Computed values

[TASK] O_i point defect near the interface of a-Al2O3 on a-InGaZnO4, 0.5 Å deep in a-InGaZnO4 from interface 2, 1 O + 1 Zn bonded in charge state +2, 1 Al + 2 In + 1 Zn bonded in charge state -2 (remark: one site in one model; a metastable level in HSE06; the glass itself may hold the carrier; includes a wider rearrangement of the stack; not converged with the cell's size; its depth differs with its charge; the same calculation in HSE06 missed its lab check): transition level above valence band of amorphous InGaZnO4 (-1/-2) = 0.41 eV
[DFT-HSE06] near-interfacial V_O defect with one N atom added, a-SiO2 on a-InGaZnO4, model #2, 0.5 Å from interface 1 on the amorphous InGaZnO4 side (remark: one site in one model; the glass itself may hold the carrier; includes a wider rearrangement of the stack; an unsure charge correction; this method missed its lab check): transition level above valence band of amorphous InGaZnO4 (+4/0) = 1.72 eV